DFT results

formula  symmetry  case  functional  result
Bi2CoBa  Cmcm  -  GGA-PBEsol  net spin moment 0.09 μB per atom
Li5Ge  R32  -  r2SCAN meta-GGA  ΔE_f -0.22 eV per atom
Sn2Ge5Se3Te4  Cm  +2% biaxial strain in the (100) plane  SevenNet-l3i5 (machine-learned potential)  strain energy 3.245 meV per atom; mean in-plane stress (negative in compression) 0.872 GPa
AcLaBa2O4Cl2  Amm2  -  r2SCAN meta-GGA  volume 23.6 Å³ per atom